Simulation summary

| Crystal | System | Theory | Remark | Result |
|---|---|---|---|---|
| wurtzite AlN co-doped with 12.5% Mg and 12.5% Zr on the cation sublattice, with the dopants restricted to every other basal plane | free of stress, Al₃₆Mg₆Zr₆N₄₈ per cell, coherent 180° polarization switching through the hexagonal layered form | r2SCAN+rVV10 | not checked against measurements | ferroelectric switching barrier 153.5 meV per formula unit; relative energy of the reversed state (initial state = 0, dopants not redistributed) 0.0 meV per formula unit; switched charge density along c divided by two (Ps) 122.8 μC cm⁻² |
| Mg-Hf co-doped wurtzite AlN with 16.7% Mg and 16.7% Hf on the cation sites | (0001) film, in-plane biaxial strain +3%, a single quasi-random Al₃₂Mg₈Hf₈N₄₈ configuration, best (lowest) unconstrained path found for reversing P in 48 f.u. | r2SCAN+rVV10 | not checked against measurements | ferroelectric switching barrier 46.6 meV per formula unit |
| wurtzite ZnO with 25% Ca on the cation sublattice | (0001) thin film, in-plane biaxial strain +1%, one Zn₃₆Ca₁₂O₄₈ quasirandom supercell, homogeneous ferroelectric switching along the path through the planar h-BN-like configuration | HSE06 on r2SCAN+rVV10 geometries | not checked against measurements | ferroelectric switching barrier 157.3 meV per formula unit |
| polar orthorhombic (Pca21) Hf0.5Zr0.5O2 | (101) film at +1% biaxial strain, one quasi-random Hf16Zr16O64 cell, uniform polarization reversal with the polar and spacer layers swapping roles | DFT (PBEsol) | not checked against measurements; another path to the same state is lower | ferroelectric switching barrier 81.0 meV per formula unit |
| Sr-substituted polar orthorhombic Hf₀.₅Zr₀.₅O₂ with Sr on 6.25% of cation sites and 3.12% of the O sites vacant to compensate it | (111) film, in-plane biaxial strain +2%, a single quasi-random Hf₁₅Zr₁₅Sr₂O₆₂ configuration, best (lowest) unconstrained path found for reversing P in 32 f.u. | DFT-LDA | not checked against measurements | ferroelectric switching barrier 26.5 meV per formula unit |
| polar Pca2₁ Hf₀.₅Zr₀.₅O₂ with anion-site N at 3.12% and charge-compensating O vacancies at 1.56% of the O sites | (111) layer under equibiaxial strain of +2%, one Hf₁₆Zr₁₆O₆₁N₂ special quasi-random cell, domain-wall-free switching through Pbcm with oxygen displaced across the cation layers | r2SCAN+rVV10 | not checked against measurements | ferroelectric switching barrier 177.1 meV per formula unit; relative energy of the reversed state (initial state = 0, dopants not redistributed) 11.8 meV per formula unit; switched charge density along c divided by two (Ps) 70.6 μC cm⁻²; spontaneous polarization along the film normal 40.2 μC cm⁻² |
| wurtzite AlN with Mg on 8.33% of the cation sites and Hf on 8.33% of the cation sites | (0001) film at +1% biaxial strain, one quasi-random Al40Mg4Hf4N48 cell, uniform polarization reversal through the layered hexagonal structure | r2SCAN meta-GGA | not checked against measurements | ferroelectric switching barrier 262.3 meV per formula unit; relative energy of the reversed state (initial state = 0, dopants not redistributed) 3.2 meV per formula unit; switched charge density along c divided by two (Ps) 118.9 μC cm⁻² |
| polar orthorhombic (Pca21) HfO2 with Sc on 6.25% of the cation sites and compensating vacancies on 1.56% of the O sites | (001) film at -1% biaxial strain, one quasi-random Hf30Sc2O63 cell, uniform polarization reversal with the polar and spacer layers swapping roles | DFT-LDA | not checked against measurements | ferroelectric switching barrier 64.6 meV per formula unit; relative energy of the reversed state (initial state = 0, dopants not redistributed) 16.3 meV per formula unit; switched charge density along c divided by two (Ps) 55.2 μC cm⁻² |
| Pca2₁ HfO₂ with Al on 6.25% and Mo on 3.12% of the cation sites | fully relaxed at zero stress, one Hf₂₉Al₂MoO₆₄ special quasirandom structure, uniform switching path that exchanges the polar and spacer layers | DFT (PBEsol) | not checked against measurements | ferroelectric switching barrier 47.7 meV per formula unit; relative energy of the reversed state (initial state = 0, dopants not redistributed) 10.5 meV per formula unit; switched charge density along c divided by two (Ps) 46.6 μC cm⁻² |
| Pca2₁ ZrO₂ with Y on 6.25% and Nb on 6.25% of the cation sites | (001) layer under equibiaxial strain of +2%, one Zr₂₈Y₂Nb₂O₆₄ special quasi-random cell, domain-wall-free switching with interchange of spacer and polar sublayers | r2SCAN+rVV10 | not checked against measurements; the path passes a structure below both polar states | ferroelectric switching barrier 12.6 meV per formula unit |
| zirconium-doped wurtzite Al₀.₇₅Sc₀.₂₅N (6.25% of the cation sites) with 2.08% compensating cation vacancies | (0001) film, in-plane biaxial strain -1%, a single quasi-random Al₃₂Sc₁₂Zr₃N₄₈ configuration, best (lowest) unconstrained path found for reversing P in 48 f.u. | r2SCAN+rVV10 | not checked against measurements | ferroelectric switching barrier 64.5 meV per formula unit |
| hafnium-doped wurtzite AlN (6.25% of the cation sites) with 2.08% compensating cation vacancies | (0001) thin film, in-plane biaxial strain -3%, one Al₄₄Hf₃N₄₈ quasirandom supercell, homogeneous ferroelectric switching along the path through the planar h-BN-like configuration | DFT-LDA | not checked against measurements | ferroelectric switching barrier 559.1 meV per formula unit; relative energy of the reversed state (initial state = 0, dopants not redistributed) 3.5 meV per formula unit; switched charge density along c divided by two (Ps) 144.8 μC cm⁻² |